Crystal  Case  Method  Remark  Change from the bulk in the spacing between cation layers 1 and 2 (counted from the surface, mean of both faces) [%]  Change from the bulk in the spacing between cation layers 2 and 3 (counted from the surface, mean of both faces) [%]
freestanding HfO$_{2}$ membrane with (101) faces and 5 cation layers, derived from the tetragonal P42/nmc polymorph  hkl for a 3.6 × 3.6 × 5.2 Å cell, adsorbate-free, in-plane cell optimized, areas quoted as cleaved  r²SCAN+rVV10  this method missed its lab check; the film left that phase as it relaxed, and what it became depends on the search  19.0  19.5
antipolar o-ZrO$_{2}$ (211) film (Pbca, freestanding, 5 cation layers thick)  hkl in the 10.1 × 5.3 × 5.1 Å cell setting, 4 H$_{2}$O/91 Å² adsorbed on each face  r²SCAN+rVV10  not checked against measurements  0.1  -0.1
freestanding Hf$_{0.5}$Zr$_{0.5}$O$_{2}$ membrane with (101) faces and 5 cation layers, derived from the tetragonal P42/nmc polymorph  indexed with a = 3.6 Å, b = 3.6 Å, c = 5.2 Å, alternating Hf/Zr layers, coverage of 1 HCl per 45 Å² surface cell on each side  r²SCAN+rVV10  not checked against measurements  -0.2  0.0